CaSr₃O₄ (No. 221) was studied in WC, where its formation energy per atom equals -3.03 eV/atom.
TaTlRa₂O₆ (No. 225) was studied in HSE, where its formation energy per atom equals -2.40 eV/atom.
NiZr₂P (No. 38) was studied in r2SCAN+rVV10, where its formation energy per atom equals -1.09 eV/atom.
Cd2Mg4S5Se (R3m) was studied in vdW-DF3-opt1, where its formation energy per atom equals -1.24 eV/atom.
Within r2SCAN+D3(BJ)-ATM, SbSeBr (P21/m) is found to have a formation energy per atom of -0.55 eV/atom.
Within vdW-DF3-opt2, Ru₂AlB₂ (No. 127) is found to have a formation energy per atom of -0.31 eV/atom.
Mg3Sc2Ru (P4/mmm) was studied in MACE-MPA-0 (machine-learned potential), where its formation energy per atom equals -0.27 eV/atom.
Zn₆AgPd₂ (No. 189) was studied in HSE (remark: doubtful: it includes the strain energy of another functional's geometry), where its formation energy per atom equals -0.31 eV/atom.
Within rSCAN, Nb₂WTa₂C₅ (No. 156) (remark: doubtful: it includes the strain energy of another functional's geometry) is found to have a formation energy per atom of -0.28 eV/atom.
Within HSE, KBC (No. 187) is found to have a formation energy per atom of 0.25 eV/atom.
Within PET-OMAD-S (machine-learned potential), MoTi₂C₂Si (No. 186) is found to have a formation energy per atom of -0.74 eV/atom.
PbCdAgNaO₄ (No. 82) was studied in GGA-PBEsol, where its formation energy per atom equals -0.82 eV/atom.
Within HSE, Pt₅Ge (No. 12) is found to have a formation energy per atom of -0.24 eV/atom.
Within MACE-MPA-0 (machine-learned potential), Pd₂Ti (No. 139) is found to have a formation energy per atom of -0.63 eV/atom.
ScRb₂O₆Cl (No. 225) was studied in HSE, where its formation energy per atom equals -0.75 eV/atom.
In4Al2As3Bi3 (P3m1) was studied in PET-OMat-S (machine-learned potential), where its formation energy per atom equals -0.04 eV/atom.
Sn7S2SeTe4 (R3m) was studied in DFT-LDA, where its formation energy per atom equals -0.32 eV/atom.
Within r2SCAN+SOC, HfCuSn (P63mc) is found to have a formation energy per atom of -0.29 eV/atom.
Within r2SCAN+SOC, VWTaC₃ (No. 146) is found to have a formation energy per atom of -0.20 eV/atom.
YAg₂NaCl₆ (No. 148) was studied in TM, where its formation energy per atom equals -1.53 eV/atom.
Within vdW-DF2, Al₂MgF₈ (No. 12) is found to have a formation energy per atom of -3.81 eV/atom.
Within GGA-PBEsol, Al₃CoY₂ (No. 8) is found to have a formation energy per atom of -0.43 eV/atom.
Ga₂PdS₄ (No. 12) was studied in rVV10, where its formation energy per atom equals -0.60 eV/atom.
Within MACE-MPA-0 (machine-learned potential), In₅AlSbAs₅ (No. 1) is found to have a formation energy per atom of -0.11 eV/atom.